Relaxed structures from a DFT study of Si on P's site at the In core of the 30° Shockley partial in InP (F-43m)

They can include metastable forms and reference structures, such as a clean host or a free molecule. Learned potentials proposed many of the starting structures, and made any amorphous part.

The defect in the perfect supercell (In288P287Si, net moment 1 μB), relaxed in r2SCAN:
576
Lattice="21.7031 -20.4618 0 21.7031 20.4618 0 0 0 16.707" pbc="T T T"
P 21.707 -17.901 0
In 24.117 -17.05 0.001
P 16.88 -14.494 0.001
P 24.115 -14.493 0
In 19.292 -13.641 0.001
In 26.525 -13.641 0.001
P 12.057 -11.086 0
P 19.29 -11.083 0.001
P 26.523 -11.084 0.001
In 14.468 -10.233 0
In 21.702 -10.231 0.001
In 28.933 -10.23 0
P 14.468 -7.674 0
P 21.701 -7.673 0.001
P 28.933 -7.675 0.001
In 9.645 -6.822 0
In 16.879 -6.821 0
In 24.113 -6.821 0
P 9.647 -4.264 0
P 16.879 -4.263 0
P 24.112 -4.263 0
P 31.335 -4.259 0.021
P 38.61 -4.249 0.001
In 4.826 -3.41 0
In 12.058 -3.411 0
In 19.291 -3.411 0
In 26.526 -3.413 -0.001
In 33.771 -3.438 0.002
P 4.826 -0.853 0
P 12.058 -0.853 0
P 19.292 -0.852 0
P 26.528 -0.854 0
P 33.757 -0.856 0.016
P 41.005 -0.848 0.001
In 0.006 0.003 0.001
In 7.236 -0.001 0
In 14.469 0 0
In 21.704 0 0
In 28.943 -0.006 -0.001
P 7.235 2.557 0
P 14.469 2.559 -0.001
P 21.703 2.558 -0.001
P 28.939 2.554 0
P 36.173 2.554 0.001
In 9.646 3.409 0
In 16.881 3.411 -0.001
In 24.116 3.41 0
In 31.351 3.404 -0.001
In 38.584 3.408 0
P 9.645 5.967 0
P 16.88 5.97 -0.002
P 24.114 5.968 -0.001
P 31.349 5.965 0
In 12.056 6.82 0
In 19.291 6.825 -0.001
In 26.526 6.82 0
In 33.761 6.817 0
P 12.055 9.377 -0.001
P 26.525 9.378 -0.001
In 14.467 10.229 0.002
In 21.701 10.235 -0.001
In 28.936 10.23 0
P 28.937 12.788 0
In 24.113 13.643 -0.001
P 24.119 16.2 0
In 19.307 17.055 0.008
In 20.497 -17.053 2.088
P 20.497 -14.494 2.089
P 27.732 -14.493 2.089
In 15.674 -13.643 2.089
In 22.908 -13.642 2.089
P 15.674 -11.084 2.089
P 22.906 -11.084 2.089
P 30.143 -11.083 2.088
In 10.851 -10.233 2.089
In 18.085 -10.232 2.089
In 25.318 -10.231 2.089
In 32.553 -10.226 2.087
P 10.851 -7.675 2.088
P 18.084 -7.673 2.089
P 25.316 -7.674 2.09
P 32.555 -7.67 2.085
In 13.262 -6.822 2.089
In 20.496 -6.821 2.089
In 27.728 -6.822 2.088
In 34.969 -6.813 2.084
P 6.032 -4.263 2.088
P 13.263 -4.264 2.088
P 20.495 -4.263 2.088
P 27.716 -4.264 2.095
P 34.961 -4.257 2.118
In 8.442 -3.411 2.089
In 15.674 -3.411 2.088
In 22.907 -3.411 2.088
In 30.128 -3.415 2.095
In 37.377 -3.418 2.08
P 1.212 -0.851 2.09
P 8.442 -0.853 2.089
P 15.675 -0.852 2.088
P 22.909 -0.852 2.088
P 30.142 -0.854 2.092
P 37.378 -0.856 2.086
In 3.621 0.001 2.089
In 10.852 -0.001 2.089
In 18.086 0 2.088
In 25.321 -0.002 2.087
In 32.555 0.002 2.092
In 39.788 -0.003 2.086
P 3.62 2.559 2.089
P 10.852 2.557 2.089
P 18.086 2.559 2.087
P 25.32 2.557 2.088
P 32.553 2.563 2.093
P 39.79 2.557 2.088
In 6.03 3.411 2.089
In 13.263 3.41 2.088
In 20.498 3.412 2.087
In 27.733 3.408 2.087
In 34.967 3.406 2.088
P 13.263 5.968 2.088
P 20.497 5.97 2.087
P 27.731 5.967 2.088
P 34.966 5.967 2.089
In 8.44 6.822 2.088
In 15.675 6.819 2.088
In 22.909 6.822 2.087
In 30.143 6.818 2.088
P 15.676 9.376 2.09
P 22.908 9.38 2.087
P 30.143 9.377 2.088
In 18.085 10.237 2.086
In 25.319 10.231 2.088
P 18.084 12.793 2.083
P 25.32 12.789 2.087
In 20.495 13.644 2.087
In 27.731 13.641 2.088
P 20.513 16.201 2.095
In 22.919 17.053 2.091
P 21.704 -17.904 4.177
In 24.115 -17.052 4.177
P 16.88 -14.495 4.177
P 24.114 -14.494 4.177
In 19.291 -13.643 4.177
In 26.526 -13.641 4.177
P 12.057 -11.085 4.177
P 19.29 -11.084 4.177
P 26.525 -11.083 4.177
In 14.468 -10.232 4.177
In 21.701 -10.232 4.178
In 28.937 -10.229 4.176
P 14.468 -7.674 4.177
P 21.7 -7.674 4.178
P 28.937 -7.672 4.176
In 9.646 -6.822 4.177
In 16.879 -6.821 4.177
In 24.111 -6.821 4.178
In 31.35 -6.819 4.174
P 9.648 -4.264 4.176
P 16.878 -4.263 4.176
P 24.105 -4.264 4.179
P 31.345 -4.261 4.18
P 38.587 -4.261 4.175
In 4.828 -3.41 4.178
In 12.058 -3.411 4.177
In 19.289 -3.41 4.176
In 26.515 -3.411 4.181
In 33.759 -3.412 4.19
P 4.827 -0.852 4.177
P 12.059 -0.853 4.177
P 19.291 -0.852 4.176
P 26.523 -0.853 4.178
P 33.758 -0.851 4.181
P 40.996 -0.853 4.176
In 0.001 -0.001 4.176
In 7.237 0 4.177
In 14.47 0 4.176
In 21.703 0.001 4.176
In 28.936 -0.001 4.177
In 36.172 -0.006 4.174
P 7.236 2.558 4.177
P 14.47 2.558 4.176
P 21.703 2.559 4.176
P 28.936 2.558 4.178
P 36.172 2.555 4.177
In 9.646 3.411 4.177
In 16.881 3.41 4.176
In 24.115 3.411 4.176
In 31.347 3.412 4.18
In 38.583 3.407 4.176
P 9.646 5.969 4.176
P 16.881 5.968 4.176
P 24.114 5.968 4.176
P 31.348 5.97 4.178
In 12.057 6.823 4.176
In 19.292 6.823 4.175
In 26.526 6.82 4.176
In 33.761 6.818 4.178
P 12.057 9.38 4.175
P 19.291 9.381 4.175
P 26.525 9.378 4.176
In 14.469 10.233 4.176
In 21.703 10.233 4.176
In 28.937 10.23 4.176
P 14.47 12.788 4.175
P 21.704 12.79 4.175
P 28.938 12.788 4.176
In 16.881 13.644 4.175
In 24.115 13.642 4.176
P 24.123 16.199 4.179
In 19.294 17.051 4.176
In 20.497 -17.053 6.265
P 20.497 -14.495 6.265
P 27.732 -14.494 6.265
In 15.674 -13.643 6.266
In 22.908 -13.642 6.265
P 15.673 -11.085 6.266
P 22.908 -11.084 6.265
P 30.143 -11.082 6.265
In 10.851 -10.233 6.266
In 18.084 -10.232 6.266
In 25.319 -10.231 6.265
P 10.851 -7.674 6.265
P 18.083 -7.674 6.266
P 25.318 -7.673 6.265
P 32.555 -7.671 6.264
In 13.262 -6.822 6.266
In 20.495 -6.821 6.266
In 27.731 -6.821 6.265
In 34.968 -6.821 6.263
P 6.035 -4.264 6.265
P 13.263 -4.263 6.265
P 20.491 -4.263 6.266
P 27.725 -4.263 6.266
P 34.97 -4.265 6.266
In 8.444 -3.411 6.265
In 15.674 -3.411 6.265
In 22.901 -3.41 6.266
In 30.137 -3.413 6.265
In 37.381 -3.413 6.265
P 1.208 -0.852 6.265
P 8.443 -0.853 6.265
P 15.675 -0.852 6.265
P 22.906 -0.852 6.266
P 30.142 -0.853 6.266
P 37.378 -0.854 6.266
In 3.618 0 6.265
In 10.853 0 6.265
In 18.087 0 6.265
In 25.318 0.001 6.266
In 32.553 0.001 6.266
In 39.789 -0.003 6.265
P 3.618 2.558 6.265
P 10.853 2.558 6.265
P 18.087 2.558 6.264
P 25.319 2.559 6.266
P 32.553 2.56 6.267
P 39.789 2.556 6.265
In 6.029 3.411 6.265
In 13.264 3.412 6.265
In 20.498 3.412 6.265
In 27.73 3.41 6.266
In 34.967 3.407 6.266
P 13.263 5.969 6.264
P 20.497 5.969 6.264
P 27.731 5.968 6.266
P 34.966 5.966 6.266
In 8.44 6.822 6.265
In 15.675 6.821 6.264
In 22.909 6.821 6.265
In 30.141 6.821 6.266
P 15.676 9.378 6.263
P 22.909 9.379 6.264
P 30.142 9.379 6.266
In 10.852 10.234 6.264
In 18.086 10.234 6.264
In 25.32 10.231 6.265
P 18.087 12.79 6.264
P 25.321 12.788 6.264
In 20.498 13.643 6.264
In 27.732 13.64 6.265
P 20.502 16.2 6.264
In 22.912 17.052 6.264
In 33.759 -3.412 8.34
P 24.123 16.199 8.35
P 21.704 -17.904 8.354
In 24.115 -17.052 8.353
P 16.88 -14.495 8.354
P 24.114 -14.494 8.354
In 19.291 -13.643 8.354
In 26.526 -13.641 8.353
P 12.057 -11.085 8.354
P 19.29 -11.084 8.354
P 26.525 -11.083 8.353
In 14.468 -10.232 8.354
In 21.701 -10.232 8.353
In 28.937 -10.229 8.353
P 14.468 -7.674 8.354
P 21.7 -7.674 8.353
P 28.936 -7.672 8.354
In 9.646 -6.822 8.354
In 16.879 -6.821 8.354
In 24.111 -6.821 8.353
In 31.35 -6.82 8.354
P 9.648 -4.264 8.354
P 16.878 -4.263 8.354
P 24.105 -4.264 8.352
P 31.344 -4.262 8.351
P 38.587 -4.261 8.354
In 4.829 -3.41 8.352
In 12.059 -3.411 8.354
In 19.289 -3.41 8.355
In 26.515 -3.411 8.351
P 4.827 -0.852 8.352
P 12.059 -0.853 8.353
P 19.291 -0.852 8.354
P 26.523 -0.853 8.353
P 33.759 -0.852 8.353
P 40.996 -0.853 8.354
In 0 -0.001 8.354
In 7.237 0 8.353
In 14.47 0 8.353
In 21.703 0.001 8.355
In 28.936 -0.001 8.354
In 36.173 -0.006 8.357
P 7.236 2.558 8.353
P 14.47 2.558 8.353
P 21.703 2.559 8.354
P 28.936 2.557 8.354
P 36.172 2.555 8.354
In 9.646 3.411 8.353
In 16.881 3.409 8.353
In 24.115 3.411 8.355
In 31.347 3.411 8.354
In 38.583 3.407 8.354
P 9.646 5.969 8.353
P 16.882 5.967 8.351
P 24.114 5.969 8.354
P 31.348 5.97 8.354
In 12.057 6.823 8.352
In 19.292 6.823 8.353
In 26.526 6.82 8.355
In 33.761 6.818 8.354
P 12.057 9.38 8.353
P 19.292 9.38 8.353
P 26.525 9.378 8.354
In 14.469 10.232 8.351
In 21.703 10.233 8.352
In 28.937 10.23 8.355
P 14.47 12.787 8.351
P 21.704 12.789 8.353
P 28.938 12.788 8.354
In 16.881 13.644 8.353
In 24.115 13.642 8.353
In 19.294 17.05 8.353
In 20.497 -17.053 10.442
P 20.497 -14.494 10.442
P 27.732 -14.493 10.441
In 15.675 -13.643 10.442
In 22.908 -13.642 10.442
P 15.674 -11.084 10.442
P 22.906 -11.084 10.441
P 30.142 -11.083 10.442
In 10.851 -10.233 10.443
In 18.085 -10.231 10.442
In 25.317 -10.232 10.441
In 32.553 -10.226 10.441
P 10.851 -7.675 10.442
P 18.084 -7.673 10.442
P 25.315 -7.675 10.441
P 32.555 -7.67 10.443
In 13.262 -6.822 10.442
In 20.496 -6.821 10.442
In 27.727 -6.822 10.441
In 34.969 -6.815 10.441
P 6.032 -4.263 10.441
P 13.263 -4.263 10.442
P 20.495 -4.263 10.443
P 27.716 -4.265 10.436
P 34.962 -4.259 10.412
In 8.442 -3.411 10.442
In 15.674 -3.41 10.443
In 22.907 -3.41 10.444
In 30.127 -3.415 10.434
In 37.378 -3.418 10.449
P 1.211 -0.851 10.44
P 8.442 -0.853 10.441
P 15.675 -0.852 10.442
P 22.909 -0.852 10.442
P 30.142 -0.854 10.441
P 37.378 -0.856 10.445
In 3.621 0.001 10.441
In 10.852 -0.001 10.441
In 18.086 0.001 10.443
In 25.321 -0.001 10.444
In 32.555 0 10.441
In 39.788 -0.003 10.445
P 3.62 2.559 10.441
P 10.852 2.557 10.441
P 18.086 2.559 10.442
P 25.32 2.557 10.443
P 32.554 2.561 10.441
P 39.79 2.557 10.442
In 6.03 3.411 10.441
In 13.263 3.41 10.441
In 20.498 3.412 10.442
In 27.733 3.408 10.444
In 34.968 3.406 10.444
P 13.263 5.968 10.44
P 20.497 5.97 10.442
P 27.732 5.967 10.443
P 34.966 5.966 10.442
In 8.44 6.822 10.441
In 15.675 6.818 10.439
In 22.909 6.823 10.442
In 30.143 6.818 10.444
P 15.677 9.374 10.436
P 22.908 9.38 10.442
P 30.143 9.377 10.443
In 18.085 10.237 10.441
In 25.319 10.232 10.442
P 18.085 12.793 10.444
P 25.32 12.789 10.442
In 20.496 13.644 10.441
In 27.731 13.641 10.442
P 20.513 16.201 10.434
In 22.919 17.053 10.438
P 21.707 -17.901 12.53
In 24.117 -17.05 12.529
P 16.88 -14.494 12.53
P 24.114 -14.493 12.53
In 19.292 -13.641 12.53
In 26.525 -13.641 12.529
P 12.057 -11.086 12.531
P 19.29 -11.083 12.53
P 26.522 -11.085 12.53
In 14.468 -10.233 12.531
In 21.702 -10.231 12.53
In 28.933 -10.231 12.529
P 14.468 -7.674 12.531
P 21.701 -7.673 12.53
P 28.932 -7.675 12.529
In 9.645 -6.822 12.531
In 16.879 -6.821 12.531
In 24.113 -6.821 12.531
In 31.344 -6.816 12.532
P 9.647 -4.264 12.53
P 16.879 -4.263 12.531
P 24.112 -4.263 12.531
P 31.334 -4.26 12.511
P 38.61 -4.25 12.528
In 4.826 -3.41 12.53
In 12.058 -3.411 12.531
In 19.291 -3.41 12.531
In 26.526 -3.413 12.533
In 33.769 -3.443 12.524
P 4.826 -0.852 12.53
P 12.058 -0.852 12.53
P 19.292 -0.852 12.53
P 26.528 -0.854 12.531
P 33.758 -0.859 12.521
P 41.004 -0.848 12.53
In 0.005 0.003 12.529
In 7.236 -0.001 12.53
In 14.469 0 12.53
In 21.704 0 12.531
In 28.943 -0.006 12.533
In 36.171 -0.012 12.54
P 7.235 2.557 12.53
P 14.469 2.559 12.53
P 21.703 2.558 12.53
P 28.939 2.554 12.531
P 36.173 2.554 12.531
In 9.646 3.409 12.529
In 16.881 3.411 12.53
In 24.116 3.41 12.531
In 31.351 3.404 12.534
In 38.584 3.408 12.531
P 9.645 5.966 12.529
P 16.88 5.969 12.53
P 24.114 5.968 12.53
P 31.349 5.965 12.532
In 12.056 6.819 12.528
In 19.291 6.825 12.53
In 26.526 6.82 12.531
In 33.761 6.817 12.531
P 12.055 9.377 12.529
P 19.29 9.382 12.53
P 26.525 9.378 12.53
In 14.468 10.227 12.523
In 21.701 10.235 12.53
In 28.937 10.23 12.531
P 14.467 12.779 12.527
P 21.702 12.792 12.53
P 28.937 12.788 12.53
In 24.113 13.643 12.53
In 16.871 13.657 12.531
P 24.119 16.2 12.529
In 19.306 17.054 12.521
In 20.506 -17.043 14.619
P 20.501 -14.486 14.619
P 27.727 -14.499 14.618
In 15.675 -13.644 14.619
In 22.912 -13.637 14.619
P 15.674 -11.085 14.619
P 22.908 -11.081 14.619
P 30.129 -11.096 14.618
In 10.851 -10.233 14.619
In 18.085 -10.232 14.619
In 25.32 -10.229 14.619
P 10.851 -7.675 14.619
P 18.084 -7.673 14.619
P 25.318 -7.672 14.619
P 32.535 -7.7 14.618
In 13.262 -6.822 14.619
In 20.496 -6.821 14.619
In 27.731 -6.82 14.619
In 34.938 -6.823 14.611
P 6.032 -4.263 14.618
P 13.263 -4.263 14.619
P 20.495 -4.263 14.619
P 27.734 -4.263 14.619
Si 34.973 -4.253 14.62
In 8.442 -3.411 14.619
In 15.674 -3.411 14.619
In 22.908 -3.411 14.619
In 30.156 -3.421 14.62
In 37.367 -3.407 14.617
P 1.21 -0.851 14.618
P 8.442 -0.853 14.618
P 15.675 -0.852 14.618
P 22.909 -0.853 14.619
P 30.149 -0.859 14.62
P 37.409 -0.835 14.62
In 3.619 -0.001 14.618
In 10.852 0 14.618
In 18.087 0 14.619
In 25.323 -0.002 14.619
In 32.568 -0.019 14.621
In 39.804 0.016 14.619
P 32.557 2.548 14.62
P 3.618 2.557 14.618
P 10.852 2.558 14.618
P 18.087 2.559 14.618
P 25.321 2.557 14.619
P 39.8 2.573 14.619
In 6.028 3.407 14.618
In 13.263 3.411 14.618
In 20.498 3.412 14.618
In 27.734 3.407 14.619
In 34.968 3.404 14.62
P 13.262 5.97 14.618
P 20.497 5.97 14.618
P 27.732 5.966 14.619
P 34.966 5.965 14.619
In 8.434 6.811 14.618
In 15.674 6.823 14.617
In 22.909 6.822 14.618
In 30.143 6.818 14.619
P 15.673 9.382 14.617
P 22.908 9.38 14.618
P 30.143 9.377 14.619
In 10.835 10.213 14.617
In 18.083 10.24 14.617
In 25.319 10.232 14.618
P 18.081 12.796 14.617
P 25.32 12.789 14.618
In 20.492 13.647 14.618
In 27.731 13.641 14.619
P 20.504 16.204 14.618
In 22.913 17.052 14.618
In 31.345 -6.814 16.703
In 36.17 -0.011 16.699
P 19.29 9.382 16.705
P 14.465 12.784 16.703
P 21.702 12.791 16.705
In 16.87 13.657 16.703
